Calculated properties

orthorhombic Cs₂Cu₂ZrS₄ (space group C222, #21) by r2SCAN+rVV10 → net magnetic moment 0.00 μB/atom
orthorhombic NbRuSi (space group Ima2, #46) by DFT-r2SCAN → formation energy -0.71 eV/atom
cubic GaZr₄Se₈ (space group F4̄3m, #216) by r2SCAN+rVV10 → plasma frequency along a 1.79 eV, plasma frequency along b 1.79 eV, plasma frequency along c 1.79 eV, highest plasma frequency of any direction 1.79 eV
orthorhombic Y₅AsS₄ (space group Immm, #71) by phonons alone in r2SCAN, at 300 K → mean free path of electrons at 300 K in r2SCAN, with any correction for spin-orbit coupling 5.2 nm, phonon-limited resistivity at 300 K in r2SCAN, with any correction for spin-orbit coupling 25.66 μΩ cm
CaSiO₃-walstromite by DFT-r2SCAN → density 3.08 g/cm³, energy above competing phases 14 meV/atom, cohesive energy 6.30 eV/atom; vs expt.: density = 2.905 g/cm³ (wollastonite, triclinic)
orthorhombic Ti₃GeO₈ (space group C222, #21) by r2SCANh → volume 11.1 Å³/atom
monoclinic Ba₂S₃ (space group C2/c, #15) by DFT-r2SCAN → calculated band gap 2.27 eV
SrCa2Rh (space group Cmcm) by DFT-r2SCAN → net magnetic moment 0.00 μB/atom
trigonal Hf₂(CN₂)N₂ (space group P3̄m1, #164) by DFT-r2SCAN → lattice thermal conductivity in its best direction at 300 K by the Boltzmann equation in r2SCAN 3.84 W/(m K)
AlAs by DFT-r2SCAN → density 3.70 g/cm³, energy above competing phases -626 meV/atom, cohesive energy 3.86 eV/atom; vs expt.: density = 3.7 g/cm³ (zincblende, 298 K), cohesive energy = 178 kcal/mol
tetragonal TiV₂N(110) (space group P4/nmm, #129) by DFT-r2SCAN → surface energy 2.19 J/m2
rhombohedral ZrFe₃(112̄6) (space group R3̄m, #166) by DFT-r2SCAN → work function 3.96 eV